{"compound": "trigonal Cu3FeGaRh3O9", "space_group": "No. 156", "method": "r2SCAN+U+rVV10", "bulk modulus [GPa]": 197}
{"compound": "triclinic Ag2HfTiO5", "space_group": "No. 1", "method": "r²SCAN", "density [g/cm³]": 7.07, "energy above competing phases [meV/atom]": 60, "cohesive energy [eV/atom]": 5.81}
{"compound": "BaMoAgP3", "space_group": "P2", "method": "r²SCAN", "density [g/cm³]": 5.65, "energy above competing phases [meV/atom]": 167, "cohesive energy [eV/atom]": 4.02, "states at Fermi level [per eV per atom]": 0.31}
{"compound": "GdCuCr4S8", "space_group": "F-43m", "system": "(110) surface", "method": "r²SCAN", "surface energy [J/m2]": 0.69}
{"compound": "Cu2SiO3(O2)", "space_group": "P2/c", "method": "r²SCAN", "volume [Å³/atom]": 10.7}
{"compound": "orthorhombic Y4PdPt", "space_group": "No. 26", "method": "r²SCAN", "magnetic moment [μB/atom]": 0.00}
{"compound": "Bi2Mg8Te5", "space_group": "P3m1", "system": "(0001) surface", "method": "r2SCAN+rVV10", "remark": "may be polar", "surface energy [J/m2]": 0.48}
{"compound": "tetragonal ZrMoO4", "space_group": "No. 141", "method": "r2SCAN+U", "shear modulus [GPa]": 141, "Young's modulus [GPa]": 360}
{"compound": "SrCrSnAs2", "space_group": "Pbcm", "method": "r²SCAN", "density [g/cm³]": 5.50, "energy above competing phases [meV/atom]": 45, "cohesive energy [eV/atom]": 3.51, "states at Fermi level [per eV per atom]": 0.27}
{"compound": "tetragonal SrLa2Al2TiO9", "space_group": "No. 139", "method": "HSE06", "formation energy [eV/atom]": -3.38}
{"compound": "monoclinic Rh2WO7", "space_group": "No. 14", "method": "r2SCAN+rVV10", "remark": "the magnetic order is undecided", "magnetic moment [μB/atom]": 0.19}
{"compound": "monoclinic KTcO(AsO4)", "space_group": "No. 15", "system": "(1 1 0) surface", "method": "r²SCAN", "ionization potential [eV]": 4.35}